Compound  Space group  Case  Method  Remark  Result
antipolar orthorhombic (Pbca) Hf0.75Zr0.25O2 with Sc on 6.25% of the cation sites and compensating vacancies on 1.56% of the O sites  -  stress-free, one quasi-random Hf23Zr7Sc2O63 cell  r²SCAN+rVV10  -  volume per cation site 33.10 Å3
CoSi (cobalt monosilicide)  P213  freestanding 1.1-nm-thick (100)-oriented thin film, 20 atomic layers, Co/Si termination on both surfaces, each cut 0.87 Å above the next Co/Si layer, ordered Cl adlayer on the top surface at 5.2 atoms/nm², T = 300 K, transport along the lower-conductance in-plane <100> direction  PBEsol on rescaled r²SCAN geometries  not checked against measurements; functionals differ widely on its moments  conductance per unit width in the ballistic limit 2.92 G₀/nm; Sharvin conductance per unit cross section GSh/A 0.207 ×10¹⁵ S/m²; ballistic G/A as a fraction of the bulk value 2.73; conductivity ratio σ/σ_bulk assuming equal, constant relaxation times 1.83; ballistic conductance normalized to the clean-film value in the same crystallographic direction 0.612
adsorbed CH2OH on Rh(111) (cyclopentadienyl precoverage 1.9 nm⁻²)  -  supercell area of 1.57 nm²  rev-vdW-DF2  -  nearest-neighbour C_ads–Rh_surf distance 2.06 Å; nearest-neighbour O_ads–Rh_surf distance 2.34 Å; intramolecular C–H bond length of the adsorbed species 1.10 Å; intramolecular C–O bond length of the adsorbed species 1.46 Å; intramolecular O–H bond length of the adsorbed species 0.98 Å
BAs (F-43m) with Se on 1.56% of the As sites (5.7×10²⁰ cm⁻³)  -  periodic array of neutral dopants, at the undoped r2SCAN lattice, no spin-orbit coupling  r2SCAN  not checked against measurements  EF − EC (rigid-band approximation, undoped host at the same electron concentration) 0.199 eV; density of states at EF with the host bands unperturbed and EF shifted to give the same electron concentration 4.6e+21 per eV per cm³
outward hopping of N atoms at the stepped (321) facet of Mo  -  weakest-bound N_ads of 6 per cell (10.8 atoms nm⁻²), starting 2.15–4.3 Å below the surface and ending in the first 2.15 Å below it, both at minimum-energy sites, coadsorbates staying on the surface  r²SCAN+rVV10 on rescaled rev-vdW-DF2 geometries  not checked against measurements; a whole plane shifted sideways, so it may depend on the slab's size  ZPE-uncorrected overall barrier 1.35 eV
wurtzite aluminium nitride  P63mc  aluminum monovacancy (V_Al), defect charge of -3  HSE06 (partly with r²SCAN force constants) + T-matrix  not checked against measurements; the defect's scattering is probably a little low; a charged defect's resonance can depend on the cell's size; a lower structure may have been missed; this charge state may not be the stable one  lowest resonant phonon-scattering frequency, sharp or broad, from the scattering phase shifts 3.7 THz
reaction Ru(EtCp)2* → Ru(cyclo[C(CHCH3)CHCHCHCH])(EtCp)* + H* on Al-terminated RuAl(100) precovered with 14.9 Al per nm²  -  supercell area of 1.61 nm²  harmonic transition-state theory on RPBE//rev-vdW-DF2  the barrier may be too high, as the path starts above the reactants' lowest state; the layer is metastable; only an estimate, as no saddle converged; may be too fast, as any rise to the separated fragments isn't counted; the reactant is unbound in this method, so this means little  lg(k_fwd/s⁻¹) at 200 °C -3.8; lg(k_fwd/s⁻¹) at 300 °C -0.9; lg(k_fwd/s⁻¹) at 400 °C 1.1
bixbyite In2O3  Ia-3  N on O's site, net spin 2 μB at charge +3 and 1 μB at charge +2  DD-r²SCAN  the host also self-traps holes; such barriers missed their lab check, and real ones can be far lower  classical barrier for hole capture at charge state +2 (configuration-coordinate diagram) 0.04 eV; Marcus barrier height for hole trapping at the defect with charge +2 0.02 eV
4H-carborundum  -  erbium on the silicon site (ErSi), 4H phase, silicon k position, net charge -1 on the defect  PBEsol (partly with r²SCAN force constants) + T-matrix  not checked against measurements; the defect's scattering is probably a little low; a charged defect's resonance can depend on the cell's size; from a small supercell, whose images affect the defect strongly  lowest resonant phonon-scattering frequency, sharp or broad, from the scattering phase shifts 2.9 THz
wurtzite GaN  P63mc  Cd on Ga's site next to interstitial H, charge 0, atom: Cd with 4 N at 2.16 to 2.36 Å, part of the defect  r²SCAN ΔSCF  such values missed their lab check, which had only other elements  Cd 3d XPS chemical shift vs. Cd on the Ga site (q = -1) 1.01 eV; Cd 3d BE shift due to initial-state effects, relative to the Cd-on-Ga defect at q = -1 0.93 eV; final-state relaxation contribution to the Cd 3d BE shift (reference: Cd on the Ga sublattice at charge -1) 0.08 eV
clean Al(111) single-crystal surface  -  ordered monolayer of the thiol C2H6S (R-SH → RS* + ½ H2, R = ethyl), molecules packed at 4.84 per nm², 1 to a cell  rev-vdW-DF2  -  average number of bonds to the surface 2 per molecule; average S(molecule)–Al(surface) bond distance 2.45 Å
hydroxylated monoclinic ZrO2(001) slab carrying 7.5 bridging OH groups per square nanometer  -  band of the bend of OH bonded to two Zr (the 2nd highest in wavenumber of 3 such; 4 modes per cell) at the reacting site before the step O-H* + HfCl4 → O-HfCl3* + HCl, 1.1 nm² surface cell  r²SCAN+rVV10  such values missed their lab check in r2SCAN+rVV10  intensity-weighted average harmonic wavenumber 692 1/cm; harmonic band position after H → D exchange 523 1/cm
gas-phase conversion of Mo(CH3O)Cl3 to Mo(CH3O)2Cl2 via protonolysis by CH3OH with release of HCl  -  -  ωB97M-V//ωB97X-D3(BJ)  this method missed its lab check on activation energies; the saddle lies below the separated products  activation enthalpy at 298 K relative to the separated reactants on the triplet surface -18.3 kJ/mol
reaction Al(N(CH3)2)2(Me-amd)* → Al(N(CH3)2)(Me-amd)* + N(CH3)2* on Al/Cu-terminated η2-CuAl(001) (axes b < c < a)  -  Me-amd: N,N'-dimethylacetamidinate  RPBE//rev-vdW-DF2  the barrier may be too low, as DFT didn't follow the whole path  activation barrier relative to the adsorbed reactant 0.88 eV; ETS − E(gas-phase reactant) 0.00 eV
α-cristobalite SiO2(101) with 4.9 single silanols per nm²  -  band of the Si-O stretch of OH bonded to Si (mixed with the bend of OH bonded to Si; motion of the slab's own bonds; the higher in wavenumber of 2 such; 3 modes per cell) at the reacting site after the step O-H* + HfCp2Me2 → O-Hf(C5H5)2Me* + CH4, 1.6 nm² cell  rev-vdW-DF2  such values missed their lab check in r2SCAN+rVV10; the product may have lower forms  intensity-weighted average harmonic wavenumber 960 1/cm
intermediate IM2 in the attack of HF on Al(OH)2(H2O)-AsH2 (a molecular model of AlAs) leading to Al–As cleavage in water  -  3 further explicit waters, etchant at 1 mol/L, a path on which the metal first binds the new group; at this point: with the bond whole and a new group other than water on the metal  B3LYP-D4/C-PCM  -  r(Al–As_leaving) 2.649 Å; new-bond length d(Al–F) 1.765 Å; angle between the newly formed bond and the leaving-group bond 84 °